Computed values

## GaN (gallium nitride), Cr substituting for Ga, charge 0, spin 3/2, about C1 symmetry, nucleus: Cr with 4 N at 1.95 to 1.99 Å, part of the defect and with the most spin
DD-PBE0 on HSE06 geometries results
remark: transition-metal guests' couplings missed their lab check; the orbital term is left out, and may be large
isotropic ⁵³Cr hyperfine coupling constant: 20.9 MHz
axial part (A∥ − A_iso)/2 of the ⁵³Cr hyperfine tensor: 4.88 MHz

## Si (silicon), pair made of C at a substitutional site and interstitial Cr, charge 0, spin 2, about Cs symmetry, nucleus: Cr with 1 C at 2.08 Å and 8 Si at 2.39 to 2.95 Å, part of the defect and with the most spin
HSE06 results
remark: transition-metal guests' couplings missed their lab check; the orbital term is left out, and may be large
isotropic ⁵³Cr hyperfine coupling constant: 10.9 MHz
axial part (A∥ − A_iso)/2 of the ⁵³Cr hyperfine tensor: -2.59 MHz